formula	space group	case	experimental value	theory	remark	static k value
Zn2GeSiP4	I-4	-	-	DFT-PBEsol	doubtful	13.2
Ga2Te5	I4/m	-	-	r2SCAN+D4	doubtful	21.9
triclinic ordered Mg0.5Cd0.5Se0.75S0.25	P1	-	-	DFT-PBEsol	doubtful	12.0
rhombohedral ordered Sc0.5Al0.25Ga0.25N	R3m	-	-	DFT-PBEsol	-	43.5
orthorhombic MgLaNO	Pmc21	-	-	DFT-PBEsol	doubtful	16.0
rhombohedral Sr2SbCl	R-3m	-	-	DFT-PBEsol	doubtful	18.4
tetragonal MgBeSi2As4	I-4	-	-	DFT-PBEsol	doubtful	12.7
InGa5P6	P31m	-	-	DFT-PBEsol	doubtful	12.6
orthorhombic SrMg2O3	Immm	-	-	r2SCAN+D4	-	13.8
rhombohedral CdSiBr6	R-3	-	-	DFT (r2SCAN)	-	16.3
Fr2LuAgBr6	Fm-3m	+1.5% uniaxial strain along [110], other dimensions held	-	r2SCAN+D3(BJ)-ATM	-	8.9
trigonal KMgPCl6	P312	biaxial ε_∥ = +1.2%, (10-10) plane	-	DFT-PBEsol	-	18.0
monoclinic ordered MgSiP0.5Sb0.5As	C2	-	-	DFT-PBEsol	doubtful	13.3
BeO2	Pa-3	-	-	DFT-PBEsol	-	13.2
trigonal ordered CsYS1.5Te0.5	P3m1	-	-	DFT-PBEsol	-	13.2
monoclinic BeCdSe2	Cm	1.5 GPa	-	DFT (r2SCAN)	-	9.3
tetragonal CuAl3P2Se2	P-4m2	biaxial ε_∥ = +2%, (001) plane	-	DFT-PBEsol	doubtful	10.6
cubic NaSrSb	F-43m	-	-	DFT-PBEsol	-	10.3
β-thorium tetrachloride	-	-	-	DFT (r2SCAN)	-	9.9
orthorhombic tellurium dioxide	Fdd2	-	TeO2 (P41212): static permittivity 23.4 (single crystal, 298 K)	DFT-PBEsol	doubtful: it relaxed to a cell whose proportions differ from the given one's by over 8%	18.4
orthorhombic Ba3Sr4O7	Immm	-2.4% uniaxial strain parallel to [001]	-	DFT (r2SCAN)	-	44.0
monoclinic ordered Cs0.5K0.5TlO	Cm	-	-	DFT-PBEsol	-	10.8
monoclinic ordered Cs0.5Rb0.5I0.25Br0.75	Cm	-	-	DFT (r2SCAN)	-	5.1
tetragonal YGa2AlN4	I-4	-	-	DFT-PBEsol	-	11.7
tetragonal NaInPbO4	I-4	-	-	DFT (r2SCAN)	-	7.7
hexagonal MgPbSSe	P-6m2	-	-	DFT (LDA)	doubtful	34.4
rhombohedral ordered TiPdGe0.5Si0.5	R3m	biaxial ε_∥ = -1.2%, (0001) plane	-	DFT (r2SCAN)	-	24.2
Cs4BeSb2	R-3m	-	-	DFT (r2SCAN)	-	7.9
ilmenite-type sodium niobate	-	biaxial ε_∥ = -2%, (0001) plane	unstrained NaNbO3 (Pbcm): static permittivity 260 (298 K, at 1 kHz)	DFT (r2SCAN)	-	13.6
KNaZn2P2	P4mm	-	-	DFT-PBEsol	doubtful	16.3
brownmillerite Sr2In2O5	Ima2	+0.8% uniaxial strain parallel to [100]	-	DFT-PBEsol	doubtful	14.1
orthorhombic Ba4SbCl5	Immm	-	-	DFT (r2SCAN)	-	8.9